DFT results

Compound & Space group & System & Method & Result \\
\hline
niobium disilicide & #180 & vacancy-mediated migration of Pd, substitutional on the Nb site, paired with V_Nb & r2SCAN meta-GGA & Bader charge on Pd at the saddle point -0.60 e; local magnetic moment on Pd in the transition state 0 μB; saddle-point relaxation volume 1.9 Å3; shortest Pd-Si interatomic distance at the saddle point 2.55 Å; shortest Pd-Nb interatomic distance at the saddle point 3.02 Å \\
Ni2Si & Pnma & Pd migration by the vacancy mechanism, on Ni's site, paired with a vacancy of Ni, axes b < a < c & r2SCAN meta-GGA & QTAIM charge of Pd in the ground-state configuration -0.55 e; magnetic moment of Pd in the lowest-energy state 0 μB; ground-state relaxation volume 1.8 Å3; shortest Pd-Si distance in the lowest-energy state 2.38 Å; shortest Pd-Ni distance in the lowest-energy state 2.62 Å \\